Simulation summary

Calculations on gaseous GeF2Br2 (name: dibromodifluorogermane) with binary-encounter-Bethe (BEB) theory on Hartree-Fock orbitals with an ωB97M-V threshold (remark: not checked against measurements) yield a Maxwell-averaged electron ionisation rate coefficient ⟨σv⟩ at T$_{e}$ = 2 eV of 1.4e-16 m³/s, a Maxwell-averaged electron ionisation rate coefficient ⟨σv⟩ at T$_{e}$ = 3 eV of 1.5e-15 m³/s, a Maxwell-averaged electron ionisation rate coefficient ⟨σv⟩ at T$_{e}$ = 5 eV of 1.2e-14 m³/s and a Maxwell-averaged electron ionisation rate coefficient ⟨σv⟩ at T$_{e}$ = 10 eV of 6.9e-14 m³/s. Calculations on gaseous GeCl3Br (name: bromotrichlorogermane) with binary-encounter-Bethe (BEB) theory on Hartree-Fock orbitals with an ωB97M-V threshold (remark: not checked against measurements) yield a Maxwell-averaged electron ionisation rate coefficient ⟨σv⟩ at T$_{e}$ = 2 eV of 2.3e-16 m³/s, a Maxwell-averaged electron ionisation rate coefficient ⟨σv⟩ at T$_{e}$ = 3 eV of 2.4e-15 m³/s, a Maxwell-averaged electron ionisation rate coefficient ⟨σv⟩ at T$_{e}$ = 5 eV of 1.8e-14 m³/s and a Maxwell-averaged electron ionisation rate coefficient ⟨σv⟩ at T$_{e}$ = 10 eV of 1e-13 m³/s. With binary-encounter-Bethe (BEB) theory on Hartree-Fock orbitals with an ωB97M-V threshold, we obtain for gaseous Al(vinyl)2 (name: divinylaluminium) (remark: not checked against measurements) a Maxwell-averaged electron ionisation rate coefficient ⟨σv⟩ at T$_{e}$ = 2 eV of 1e-15 m³/s, a Maxwell-averaged electron ionisation rate coefficient ⟨σv⟩ at T$_{e}$ = 3 eV of 5.5e-15 m³/s, a Maxwell-averaged electron ionisation rate coefficient ⟨σv⟩ at T$_{e}$ = 5 eV of 2.6e-14 m³/s and a Maxwell-averaged electron ionisation rate coefficient ⟨σv⟩ at T$_{e}$ = 10 eV of 1.1e-13 m³/s. With binary-encounter-Bethe (BEB) theory on Hartree-Fock orbitals with an ωB97M-V threshold, we obtain for gaseous NbFCl (name: chlorofluoroniobium) (remark: not checked against measurements; Hartree-Fock's electronic state may differ from DFT's) a Maxwell-averaged electron ionisation rate coefficient ⟨σv⟩ at T$_{e}$ = 2 eV of 3.4e-16 m³/s, a Maxwell-averaged electron ionisation rate coefficient ⟨σv⟩ at T$_{e}$ = 3 eV of 2.3e-15 m³/s, a Maxwell-averaged electron ionisation rate coefficient ⟨σv⟩ at T$_{e}$ = 5 eV of 1.3e-14 m³/s and a Maxwell-averaged electron ionisation rate coefficient ⟨σv⟩ at T$_{e}$ = 10 eV of 6.3e-14 m³/s. Calculations on gaseous Ge(GeH3)Cl3 (name: trichloro(germyl)germane) with binary-encounter-Bethe (BEB) theory on Hartree-Fock orbitals with an ωB97M-V threshold (remark: not checked against measurements) yield a Maxwell-averaged electron ionisation rate coefficient ⟨σv⟩ at T$_{e}$ = 2 eV of 2.5e-16 m³/s, a Maxwell-averaged electron ionisation rate coefficient ⟨σv⟩ at T$_{e}$ = 3 eV of 2.6e-15 m³/s, a Maxwell-averaged electron ionisation rate coefficient ⟨σv⟩ at T$_{e}$ = 5 eV of 2e-14 m³/s and a Maxwell-averaged electron ionisation rate coefficient ⟨σv⟩ at T$_{e}$ = 10 eV of 1.1e-13 m³/s. With binary-encounter-Bethe (BEB) theory on Hartree-Fock orbitals with an ωB97M-V threshold, we obtain for gaseous Me2NNH2 (name: 1,1-dimethylhydrazine) (remark: not checked against measurements) a Maxwell-averaged electron ionisation rate coefficient ⟨σv⟩ at T$_{e}$ = 2 eV of 2.8e-16 m³/s, a Maxwell-averaged electron ionisation rate coefficient ⟨σv⟩ at T$_{e}$ = 3 eV of 2e-15 m³/s, a Maxwell-averaged electron ionisation rate coefficient ⟨σv⟩ at T$_{e}$ = 5 eV of 1.2e-14 m³/s and a Maxwell-averaged electron ionisation rate coefficient ⟨σv⟩ at T$_{e}$ = 10 eV of 6.6e-14 m³/s. With binary-encounter-Bethe (BEB) theory on Hartree-Fock orbitals with an ωB97M-V threshold, we obtain for gaseous GeH(SiH3) (name: hydrido(silyl)germanium) (remark: not checked against measurements) a Maxwell-averaged electron ionisation rate coefficient ⟨σv⟩ at T$_{e}$ = 2 eV of 5.7e-16 m³/s, a Maxwell-averaged electron ionisation rate coefficient ⟨σv⟩ at T$_{e}$ = 3 eV of 3.7e-15 m³/s, a Maxwell-averaged electron ionisation rate coefficient ⟨σv⟩ at T$_{e}$ = 5 eV of 1.9e-14 m³/s and a Maxwell-averaged electron ionisation rate coefficient ⟨σv⟩ at T$_{e}$ = 10 eV of 8.3e-14 m³/s. With binary-encounter-Bethe (BEB) theory on Hartree-Fock orbitals with an ωB97M-V threshold, we obtain for gaseous HfF(NMe2)2 (name: bis(dimethylamido)fluorohafnium) (remark: not checked against measurements; Hartree-Fock's electronic state may differ from DFT's) a Maxwell-averaged electron ionisation rate coefficient ⟨σv⟩ at T$_{e}$ = 2 eV of 1.4e-15 m³/s, a Maxwell-averaged electron ionisation rate coefficient ⟨σv⟩ at T$_{e}$ = 3 eV of 6.8e-15 m³/s, a Maxwell-averaged electron ionisation rate coefficient ⟨σv⟩ at T$_{e}$ = 5 eV of 3.2e-14 m³/s and a Maxwell-averaged electron ionisation rate coefficient ⟨σv⟩ at T$_{e}$ = 10 eV of 1.4e-13 m³/s. With binary-encounter-Bethe (BEB) theory on Hartree-Fock orbitals with an ωB97M-V threshold, we obtain for gaseous OsCl4 (name: osmium tetrachloride) (remark: not checked against measurements; Hartree-Fock's electronic state may differ from DFT's; a ground state's spin is unsure) a Maxwell-averaged electron ionisation rate coefficient ⟨σv⟩ at T$_{e}$ = 2 eV of 2.9e-16 m³/s, a Maxwell-averaged electron ionisation rate coefficient ⟨σv⟩ at T$_{e}$ = 3 eV of 2.7e-15 m³/s, a Maxwell-averaged electron ionisation rate coefficient ⟨σv⟩ at T$_{e}$ = 5 eV of 2e-14 m³/s and a Maxwell-averaged electron ionisation rate coefficient ⟨σv⟩ at T$_{e}$ = 10 eV of 1.1e-13 m³/s. With binary-encounter-Bethe (BEB) theory on Hartree-Fock orbitals with an ωB97M-V threshold, we obtain for gaseous SiH3(hfac) (name: (hexafluoroacetylacetonato)silane) (remark: not checked against measurements) a Maxwell-averaged electron ionisation rate coefficient ⟨σv⟩ at T$_{e}$ = 2 eV of 1.3e-16 m³/s, a Maxwell-averaged electron ionisation rate coefficient ⟨σv⟩ at T$_{e}$ = 3 eV of 1.3e-15 m³/s, a Maxwell-averaged electron ionisation rate coefficient ⟨σv⟩ at T$_{e}$ = 5 eV of 1.1e-14 m³/s and a Maxwell-averaged electron ionisation rate coefficient ⟨σv⟩ at T$_{e}$ = 10 eV of 8.1e-14 m³/s. Calculations on gaseous PH2(SMe) (name: (methanethiolato)phosphine) with binary-encounter-Bethe (BEB) theory on Hartree-Fock orbitals with an ωB97M-V threshold (remark: not checked against measurements) yield a Maxwell-averaged electron ionisation rate coefficient ⟨σv⟩ at T$_{e}$ = 2 eV of 4.4e-16 m³/s, a Maxwell-averaged electron ionisation rate coefficient ⟨σv⟩ at T$_{e}$ = 3 eV of 3.2e-15 m³/s, a Maxwell-averaged electron ionisation rate coefficient ⟨σv⟩ at T$_{e}$ = 5 eV of 1.8e-14 m³/s and a Maxwell-averaged electron ionisation rate coefficient ⟨σv⟩ at T$_{e}$ = 10 eV of 8.6e-14 m³/s. Calculations on gaseous Se(OH) (name: hydroxoselenium) with binary-encounter-Bethe (BEB) theory on Hartree-Fock orbitals with an ωB97M-V threshold (remark: not checked against measurements) yield a Maxwell-averaged electron ionisation rate coefficient ⟨σv⟩ at T$_{e}$ = 2 eV of 2.5e-16 m³/s, a Maxwell-averaged electron ionisation rate coefficient ⟨σv⟩ at T$_{e}$ = 3 eV of 1.7e-15 m³/s, a Maxwell-averaged electron ionisation rate coefficient ⟨σv⟩ at T$_{e}$ = 5 eV of 9.6e-15 m³/s and a Maxwell-averaged electron ionisation rate coefficient ⟨σv⟩ at T$_{e}$ = 10 eV of 4.4e-14 m³/s. With binary-encounter-Bethe (BEB) theory on Hartree-Fock orbitals with an ωB97M-V threshold, we obtain for gaseous ZrCl3(acac) (name: (acetylacetonato)trichlorozirconium) (remark: not checked against measurements; Hartree-Fock's electronic state may differ from DFT's) a Maxwell-averaged electron ionisation rate coefficient ⟨σv⟩ at T$_{e}$ = 2 eV of 3.9e-16 m³/s, a Maxwell-averaged electron ionisation rate coefficient ⟨σv⟩ at T$_{e}$ = 3 eV of 3.8e-15 m³/s, a Maxwell-averaged electron ionisation rate coefficient ⟨σv⟩ at T$_{e}$ = 5 eV of 2.8e-14 m³/s and a Maxwell-averaged electron ionisation rate coefficient ⟨σv⟩ at T$_{e}$ = 10 eV of 1.6e-13 m³/s. With binary-encounter-Bethe (BEB) theory on Hartree-Fock orbitals with an ωB97M-V threshold, we obtain for gaseous Ti(SMe)4 (name: tetrakis(methanethiolato)titanium) (remark: not checked against measurements; Hartree-Fock's electronic state may differ from DFT's) a Maxwell-averaged electron ionisation rate coefficient ⟨σv⟩ at T$_{e}$ = 2 eV of 1.1e-15 m³/s, a Maxwell-averaged electron ionisation rate coefficient ⟨σv⟩ at T$_{e}$ = 3 eV of 7.8e-15 m³/s, a Maxwell-averaged electron ionisation rate coefficient ⟨σv⟩ at T$_{e}$ = 5 eV of 4.6e-14 m³/s and a Maxwell-averaged electron ionisation rate coefficient ⟨σv⟩ at T$_{e}$ = 10 eV of 2.2e-13 m³/s. Calculations on gaseous Mg(OMe)2 (name: dimethoxomagnesium) with binary-encounter-Bethe (BEB) theory on Hartree-Fock orbitals with an ωB97M-V threshold (remark: not checked against measurements) yield a Maxwell-averaged electron ionisation rate coefficient ⟨σv⟩ at T$_{e}$ = 2 eV of 3.4e-16 m³/s, a Maxwell-averaged electron ionisation rate coefficient ⟨σv⟩ at T$_{e}$ = 3 eV of 2.5e-15 m³/s, a Maxwell-averaged electron ionisation rate coefficient ⟨σv⟩ at T$_{e}$ = 5 eV of 1.6e-14 m³/s and a Maxwell-averaged electron ionisation rate coefficient ⟨σv⟩ at T$_{e}$ = 10 eV of 8e-14 m³/s. With binary-encounter-Bethe (BEB) theory on Hartree-Fock orbitals with an ωB97M-V threshold, we obtain for gaseous Rh(allyl)(CO)3 (name: (allyl)tricarbonylrhodium) (remark: not checked against measurements; Hartree-Fock's electronic state may differ from DFT's) a Maxwell-averaged electron ionisation rate coefficient ⟨σv⟩ at T$_{e}$ = 2 eV of 6e-16 m³/s, a Maxwell-averaged electron ionisation rate coefficient ⟨σv⟩ at T$_{e}$ = 3 eV of 4e-15 m³/s, a Maxwell-averaged electron ionisation rate coefficient ⟨σv⟩ at T$_{e}$ = 5 eV of 2.3e-14 m³/s and a Maxwell-averaged electron ionisation rate coefficient ⟨σv⟩ at T$_{e}$ = 10 eV of 1.2e-13 m³/s. Calculations on gaseous GaH(NMe2)2 (name: bis(dimethylamido)hydridogallium) with binary-encounter-Bethe (BEB) theory on Hartree-Fock orbitals with an ωB97M-V threshold (remark: not checked against measurements) yield a Maxwell-averaged electron ionisation rate coefficient ⟨σv⟩ at T$_{e}$ = 2 eV of 6.6e-16 m³/s, a Maxwell-averaged electron ionisation rate coefficient ⟨σv⟩ at T$_{e}$ = 3 eV of 4.3e-15 m³/s, a Maxwell-averaged electron ionisation rate coefficient ⟨σv⟩ at T$_{e}$ = 5 eV of 2.5e-14 m³/s and a Maxwell-averaged electron ionisation rate coefficient ⟨σv⟩ at T$_{e}$ = 10 eV of 1.3e-13 m³/s. Calculations on gaseous Mo(cod)(CO)4 (name: tetracarbonyl(1,5-cyclooctadiene)molybdenum) with binary-encounter-Bethe (BEB) theory on Hartree-Fock orbitals with an ωB97M-V threshold (remark: not checked against measurements; Hartree-Fock's electronic state may differ from DFT's) yield a Maxwell-averaged electron ionisation rate coefficient ⟨σv⟩ at T$_{e}$ = 2 eV of 1.5e-15 m³/s, a Maxwell-averaged electron ionisation rate coefficient ⟨σv⟩ at T$_{e}$ = 3 eV of 8.6e-15 m³/s, a Maxwell-averaged electron ionisation rate coefficient ⟨σv⟩ at T$_{e}$ = 5 eV of 4.6e-14 m³/s and a Maxwell-averaged electron ionisation rate coefficient ⟨σv⟩ at T$_{e}$ = 10 eV of 2.2e-13 m³/s. With binary-encounter-Bethe (BEB) theory on Hartree-Fock orbitals with an ωB97M-V threshold, we obtain for gaseous c-C4HF7 (name: heptafluorocyclobutane) (remark: not checked against measurements; its ionization threshold is unsure) a Maxwell-averaged electron ionisation rate coefficient ⟨σv⟩ at T$_{e}$ = 2 eV of 2.8e-17 m³/s, a Maxwell-averaged electron ionisation rate coefficient ⟨σv⟩ at T$_{e}$ = 3 eV of 3.9e-16 m³/s, a Maxwell-averaged electron ionisation rate coefficient ⟨σv⟩ at T$_{e}$ = 5 eV of 4.4e-15 m³/s and a Maxwell-averaged electron ionisation rate coefficient ⟨σv⟩ at T$_{e}$ = 10 eV of 4e-14 m³/s. With binary-encounter-Bethe (BEB) theory on Hartree-Fock orbitals with an ωB97M-V threshold, we obtain for gaseous ZrCp2Cl (name: chlorobis(cyclopentadienyl)zirconium) (remark: not checked against measurements; Hartree-Fock's electronic state may differ from DFT's) a Maxwell-averaged electron ionisation rate coefficient ⟨σv⟩ at T$_{e}$ = 2 eV of 1.7e-15 m³/s, a Maxwell-averaged electron ionisation rate coefficient ⟨σv⟩ at T$_{e}$ = 3 eV of 9.7e-15 m³/s, a Maxwell-averaged electron ionisation rate coefficient ⟨σv⟩ at T$_{e}$ = 5 eV of 4.9e-14 m³/s and a Maxwell-averaged electron ionisation rate coefficient ⟨σv⟩ at T$_{e}$ = 10 eV of 2.2e-13 m³/s. With binary-encounter-Bethe (BEB) theory on Hartree-Fock orbitals with an ωB97M-V threshold, we obtain for gaseous Mo(NtBu)2H (name: bis(tert-butylimido)hydridomolybdenum) (remark: not checked against measurements; Hartree-Fock's electronic state may differ from DFT's) a Maxwell-averaged electron ionisation rate coefficient ⟨σv⟩ at T$_{e}$ = 2 eV of 8.5e-16 m³/s, a Maxwell-averaged electron ionisation rate coefficient ⟨σv⟩ at T$_{e}$ = 3 eV of 5.9e-15 m³/s, a Maxwell-averaged electron ionisation rate coefficient ⟨σv⟩ at T$_{e}$ = 5 eV of 3.7e-14 m³/s and a Maxwell-averaged electron ionisation rate coefficient ⟨σv⟩ at T$_{e}$ = 10 eV of 2e-13 m³/s. Calculations on gaseous Ni(NH3) (name: amminenickel) with binary-encounter-Bethe (BEB) theory on Hartree-Fock orbitals with an ωB97M-V threshold (remark: not checked against measurements; its ionization threshold is unsure; Hartree-Fock's electronic state may differ from DFT's; a ground state's spin is unsure; spin-contaminated) yield a Maxwell-averaged electron ionisation rate coefficient ⟨σv⟩ at T$_{e}$ = 2 eV of 2.5e-15 m³/s, a Maxwell-averaged electron ionisation rate coefficient ⟨σv⟩ at T$_{e}$ = 3 eV of 8.6e-15 m³/s, a Maxwell-averaged electron ionisation rate coefficient ⟨σv⟩ at T$_{e}$ = 5 eV of 2.7e-14 m³/s and a Maxwell-averaged electron ionisation rate coefficient ⟨σv⟩ at T$_{e}$ = 10 eV of 7.9e-14 m³/s. With binary-encounter-Bethe (BEB) theory on Hartree-Fock orbitals with an ωB97M-V threshold, we obtain for gaseous MoO2S (name: dioxosulfidomolybdenum) (remark: not checked against measurements; Hartree-Fock's electronic state may differ from DFT's) a Maxwell-averaged electron ionisation rate coefficient ⟨σv⟩ at T$_{e}$ = 2 eV of 2.6e-16 m³/s, a Maxwell-averaged electron ionisation rate coefficient ⟨σv⟩ at T$_{e}$ = 3 eV of 2.1e-15 m³/s, a Maxwell-averaged electron ionisation rate coefficient ⟨σv⟩ at T$_{e}$ = 5 eV of 1.4e-14 m³/s and a Maxwell-averaged electron ionisation rate coefficient ⟨σv⟩ at T$_{e}$ = 10 eV of 6.9e-14 m³/s. Calculations on gaseous SiF(NHMe) (name: fluoro(methylamido)silicon) with binary-encounter-Bethe (BEB) theory on Hartree-Fock orbitals with an ωB97M-V threshold (remark: not checked against measurements) yield a Maxwell-averaged electron ionisation rate coefficient ⟨σv⟩ at T$_{e}$ = 2 eV of 2.6e-16 m³/s, a Maxwell-averaged electron ionisation rate coefficient ⟨σv⟩ at T$_{e}$ = 3 eV of 1.9e-15 m³/s, a Maxwell-averaged electron ionisation rate coefficient ⟨σv⟩ at T$_{e}$ = 5 eV of 1.2e-14 m³/s and a Maxwell-averaged electron ionisation rate coefficient ⟨σv⟩ at T$_{e}$ = 10 eV of 5.9e-14 m³/s. Calculations on gaseous Zr(NMe2)(OH) (name: (dimethylamido)(hydroxo)zirconium) with binary-encounter-Bethe (BEB) theory on Hartree-Fock orbitals with an ωB97M-V threshold (remark: not checked against measurements; Hartree-Fock's electronic state may differ from DFT's; a ground state's spin is unsure; spin-contaminated) yield a Maxwell-averaged electron ionisation rate coefficient ⟨σv⟩ at T$_{e}$ = 2 eV of 2.1e-15 m³/s, a Maxwell-averaged electron ionisation rate coefficient ⟨σv⟩ at T$_{e}$ = 3 eV of 8.6e-15 m³/s, a Maxwell-averaged electron ionisation rate coefficient ⟨σv⟩ at T$_{e}$ = 5 eV of 3.4e-14 m³/s and a Maxwell-averaged electron ionisation rate coefficient ⟨σv⟩ at T$_{e}$ = 10 eV of 1.3e-13 m³/s. Calculations on gaseous Mo(O2CH)3 (name: tris(formato)molybdenum) with binary-encounter-Bethe (BEB) theory on Hartree-Fock orbitals with an ωB97M-V threshold (remark: not checked against measurements; Hartree-Fock's electronic state may differ from DFT's) yield a Maxwell-averaged electron ionisation rate coefficient ⟨σv⟩ at T$_{e}$ = 2 eV of 1.7e-16 m³/s, a Maxwell-averaged electron ionisation rate coefficient ⟨σv⟩ at T$_{e}$ = 3 eV of 1.6e-15 m³/s, a Maxwell-averaged electron ionisation rate coefficient ⟨σv⟩ at T$_{e}$ = 5 eV of 1.3e-14 m³/s and a Maxwell-averaged electron ionisation rate coefficient ⟨σv⟩ at T$_{e}$ = 10 eV of 8.4e-14 m³/s. Calculations on gaseous RhBr (name: rhodium monobromide) with binary-encounter-Bethe (BEB) theory on Hartree-Fock orbitals with an ωB97M-V threshold (remark: not checked against measurements; its ionization threshold is unsure; Hartree-Fock's electronic state may differ from DFT's) yield a Maxwell-averaged electron ionisation rate coefficient ⟨σv⟩ at T$_{e}$ = 2 eV of 6.2e-16 m³/s, a Maxwell-averaged electron ionisation rate coefficient ⟨σv⟩ at T$_{e}$ = 3 eV of 4.1e-15 m³/s, a Maxwell-averaged electron ionisation rate coefficient ⟨σv⟩ at T$_{e}$ = 5 eV of 2.1e-14 m³/s and a Maxwell-averaged electron ionisation rate coefficient ⟨σv⟩ at T$_{e}$ = 10 eV of 9e-14 m³/s. Calculations on gaseous CH2SiH3 (name: silylmethyl radical) with binary-encounter-Bethe (BEB) theory on Hartree-Fock orbitals with an ωB97M-V threshold (remark: not checked against measurements) yield a Maxwell-averaged electron ionisation rate coefficient ⟨σv⟩ at T$_{e}$ = 2 eV of 1.6e-16 m³/s, a Maxwell-averaged electron ionisation rate coefficient ⟨σv⟩ at T$_{e}$ = 3 eV of 1.4e-15 m³/s, a Maxwell-averaged electron ionisation rate coefficient ⟨σv⟩ at T$_{e}$ = 5 eV of 9.4e-15 m³/s and a Maxwell-averaged electron ionisation rate coefficient ⟨σv⟩ at T$_{e}$ = 10 eV of 5e-14 m³/s. With binary-encounter-Bethe (BEB) theory on Hartree-Fock orbitals with an ωB97M-V threshold, we obtain for gaseous TeH(NMe2) (name: (dimethylamido)hydridotellurium) (remark: not checked against measurements) a Maxwell-averaged electron ionisation rate coefficient ⟨σv⟩ at T$_{e}$ = 2 eV of 7.2e-16 m³/s, a Maxwell-averaged electron ionisation rate coefficient ⟨σv⟩ at T$_{e}$ = 3 eV of 4.4e-15 m³/s, a Maxwell-averaged electron ionisation rate coefficient ⟨σv⟩ at T$_{e}$ = 5 eV of 2.3e-14 m³/s and a Maxwell-averaged electron ionisation rate coefficient ⟨σv⟩ at T$_{e}$ = 10 eV of 1e-13 m³/s. Calculations on gaseous InBrI (name: bromoiodoindium) with binary-encounter-Bethe (BEB) theory on Hartree-Fock orbitals with an ωB97M-V threshold (remark: not checked against measurements) yield a Maxwell-averaged electron ionisation rate coefficient ⟨σv⟩ at T$_{e}$ = 2 eV of 6.7e-16 m³/s, a Maxwell-averaged electron ionisation rate coefficient ⟨σv⟩ at T$_{e}$ = 3 eV of 4.8e-15 m³/s, a Maxwell-averaged electron ionisation rate coefficient ⟨σv⟩ at T$_{e}$ = 5 eV of 2.6e-14 m³/s and a Maxwell-averaged electron ionisation rate coefficient ⟨σv⟩ at T$_{e}$ = 10 eV of 1.2e-13 m³/s. Calculations on gaseous Mg(NMe2)2 (name: bis(dimethylamido)magnesium) with binary-encounter-Bethe (BEB) theory on Hartree-Fock orbitals with an ωB97M-V threshold (remark: not checked against measurements) yield a Maxwell-averaged electron ionisation rate coefficient ⟨σv⟩ at T$_{e}$ = 2 eV of 1.3e-15 m³/s, a Maxwell-averaged electron ionisation rate coefficient ⟨σv⟩ at T$_{e}$ = 3 eV of 6.8e-15 m³/s, a Maxwell-averaged electron ionisation rate coefficient ⟨σv⟩ at T$_{e}$ = 5 eV of 3.3e-14 m³/s and a Maxwell-averaged electron ionisation rate coefficient ⟨σv⟩ at T$_{e}$ = 10 eV of 1.5e-13 m³/s. Calculations on gaseous Te(OEt)2 (name: diethoxotellurium) with binary-encounter-Bethe (BEB) theory on Hartree-Fock orbitals with an ωB97M-V threshold (remark: not checked against measurements) yield a Maxwell-averaged electron ionisation rate coefficient ⟨σv⟩ at T$_{e}$ = 2 eV of 6.8e-16 m³/s, a Maxwell-averaged electron ionisation rate coefficient ⟨σv⟩ at T$_{e}$ = 3 eV of 4.3e-15 m³/s, a Maxwell-averaged electron ionisation rate coefficient ⟨σv⟩ at T$_{e}$ = 5 eV of 2.5e-14 m³/s and a Maxwell-averaged electron ionisation rate coefficient ⟨σv⟩ at T$_{e}$ = 10 eV of 1.2e-13 m³/s.